bare amorphous Al2O3, one impact of a neutral 35 eV Ar atom, incident along the normal, on a line that passes 0.79 Å from O 0.6 Å below the top and 0.88 Å from Al 1.2 Å below the top, slab at 0 K, depths below the host's highest atom, negative above it by r²SCAN molecular dynamics (remark: one trajectory, not a mean; a learned potential made the glass) => substrate kinetic energy E$_k$ at 232.9 fs 9.75 eV